Simulation summary

r2SCAN+D4 run on hexagonal CaMg3(0001) surface [P63/mmc], slab thickness = 10.6 Å finished: work function Φ = 3.63 eV
DFT (PBEsol) run on Y4Ru3Ni, (100) surface slab, approximately 7 Å thick, {110} in cubic notation, with cobalt replacing the outermost nickel finished: work function Φ = 3.85 eV
DFT (PBEsol) run on Sc5SnBi4 [I4/m], (110) surface, 19.8 Å film finished: work function Φ = 4.44 eV
HSE12s run on monoclinic Cr3CoTe8 [C2/m], two-dimensional crystal, 1L finished: work function Φ = 5.83 eV